Computed values

[HSE06 hybrid DFT] Au2Ag6Sb (space group Immm), (010) surface, 8.7 Å film (remark: doubtful: it includes the strain energy of another functional's geometry): E_surf = 0.8 J m⁻²
[GGA-PBEsol] CuInSn (space group P42/mmc), (101) surface, 10.9 Å film: E_surf = 0.7 J m⁻²
[optB88-vdW] RhPd(11-20) (space group No. 156), thickness t = 5.4 Å (remark: doubtful: it includes the strain energy of another functional's geometry): E_surf = 2.2 J m⁻²
[GGA-PBEsol] Mg2Y3Au3In (space group Amm2), (010) surface, 13.0 Å film: E_surf = 1.4 J m⁻²
[HSE06 hybrid DFT] Hf4In2BN(10-10) (space group No. 164), thickness t = 5.8 Å (remark: doubtful: it includes the strain energy of another functional's geometry): E_surf = 2.1 J m⁻²
[GGA-PBEsol] Cr3Ru(110) (space group No. 123), thickness t = 6.0 Å (remark: doubtful): E_surf = 3.2 J m⁻²
[HSE06 hybrid DFT] Sc2Cu2In(100) (space group No. 127), thickness t = 7.1 Å (remark: doubtful: it includes the strain energy of another functional's geometry): E_surf = 1.5 J m⁻²
[HSE06 hybrid DFT] Mg4Pd5Au(110) (space group No. 123), thickness t = 9.1 Å (remark: doubtful: it includes the strain energy of another functional's geometry): E_surf = 1.1 J m⁻²
[r2SCAN+D3(BJ)-ATM] tetragonal NaAlH4(101), thickness t = 9.0 Å: E_surf = 0.3 J m⁻²
[PET-OMAD-S (machine-learned potential)] TaMoO4(110) (space group No. 109), thickness t = 7.3 Å: E_surf = 1.5 J m⁻²
[r2SCAN+SOC] Sc6PtCu5(010) (space group No. 65), thickness t = 20.5 Å (remark: doubtful: it includes the strain energy of another functional's geometry): E_surf = 1.4 J m⁻²
[MACE-MPA-0 (machine-learned potential)] Ga3PAs2(010) (space group No. 9), thickness t = 17.8 Å: E_surf = 0.7 J m⁻²